First-principles data

| Formula | Space group | Case | Functional | Remark | Surface energy [J m-2] |
|---|---|---|---|---|---|
| (11-20)-oriented Al5P3As2 surface | R3m, rhombohedral | slab thickness = 5.9 Å | PBE+D3(BJ) | doubtful: it includes the strain energy of another functional's geometry | 1.1 |
| MgAg2La | Fm-3m | (110) surface, 7.6 Å film | revPBE | doubtful: it includes the strain energy of another functional's geometry | 0.6 |
| (010)-oriented InGaS3 surface | Cc, monoclinic | slab thickness = 13.3 Å | PET-OMAD-S (machine-learned potential) | - | 0.5 |
| HfZrN2 | P-6m2 | (11-20) surface, 9.4 Å film | LDA | doubtful: it includes the strain energy of another functional's geometry | 3.2 |
| (100)-oriented B27 titanium monosilicide surface | - | slab thickness = 9.8 Å | PET-OMat-S (machine-learned potential) | - | 2.3 |
| (110)-oriented ZrTi2N2O surface | I4mm, tetragonal | slab thickness = 8.7 Å | r²SCAN | - | 1.3 |
| (100)-oriented PdNiGe2 surface | Pmn21, orthorhombic | slab thickness = 5.3 Å | PBEsol | - | 1.4 |
| PtCu3 | Pmmm | (110) surface, 8.7 Å film | PBE | - | 1.4 |